Simulation summary

Task: estimate the HSE06 ΔSCF on r2SCAN+rVV10 geometries result for a Cl atom (in Cl3Si; bonded to Si; Cl-Si 2.09 Å; one of 2 alike) of the adsorbed product of the step N-H* + SiCl4 → N-SiCl3* + HCl on (10$\bar{1}$0) surface of AlN with one NH$_2$ group bound to each outermost aluminum atom and one hydrogen atom to each outermost nitrogen atom (adsorbed at an areal density of 1.08/nm²) (remark: its lab check passed, but had no case like this; the product may have lower forms).
Answer: Cl 2p3/2 BE (vs. E$_{vac}$ of the adsorbate-free surface, one-point calibration to experiment) 203.11 eV